DFT results

| formula | space group | system | theory | result | expt. |
|---|---|---|---|---|---|
| Zr3Nb6Ge2C7 | R-3m, No. 166 | - | PBEsol, Reuss's bound at 300 K | PBEsol Reuss bulk modulus KR at 300 K 225.4 GPa | - |
| Mg6RhAl2 | P-62m | - | r2SCAN | net magnetic moment μ 0.00 μB/atom | - |
| NaSc(SO4)2 | R3, No. 146 | - | r2SCAN, of the electrons alone, at long wavelengths | birefringence 0.062; optical refractive index 1.530 | NaSc(SO4)2 (β): refractive index = 1.569 (single crystal, at 589 nm, greatest principal value) |
| La3PCl3 | Pm-3m | - | r2SCAN | density ρ 4.53 g cm⁻³; energy relative to competing phases 59 meV atom⁻¹; cohesive energy per atom 4.89 eV/atom; total density of states (TDOS) at EF 0.43 per eV per atom | - |
| Sr2GaTaO6 | I4/m, No. 87 | - | HSE06 | calculated smallest direct band-gap energy Eg,dir 5.69 eV; calculated Eg^SOC 5.59 eV | - |
| InSb2S4Cl | C2/m | - | a calculation of effective masses (r2SCAN on HSE06+D3's structure, without spin-orbit coupling) | direction-averaged hole mass 1.08 m_0; electron DOS mass 0.96 m_0; electron effective mass in the lightest direction 0.20 m_0; maximum directional electron effective mass 1.91 m_0; vertical energy gap from the conduction band edge to the next band up 0.29 eV; m*_DOS,h 1.94 m_0 | - |
| PON | I212121 | temperature: 300 | Boltzmann equation in PET-MAD, on a structure that the potential relaxed and DFT didn't | directionally averaged lattice contribution to the thermal conductivity at 300 K (MLFF + BTE) 50.35 W m⁻¹ K⁻¹; κL along the highest-κL direction (BTE, MLIP, 300 K) 55.84 W m⁻¹ K⁻¹; min. principal κL (300 K, BTE, MLIP) 45.47 W m⁻¹ K⁻¹; max-to-min anisotropy ratio of the phonon thermal conductivity at 300 K from BTE calculations with a machine-learned force field 1.23; mean phonon thermal conductivity κph at 300 K for isotopically pure material (Boltzmann transport, machine-learned force field) 50.41 W m⁻¹ K⁻¹; mean relative phonon linewidth at 300 K (BTE, machine-learning potential) 0.7 % | - |
| LuOF | R-3m, No. 166 | - | r2SCAN | ε∞ 3.07 | - |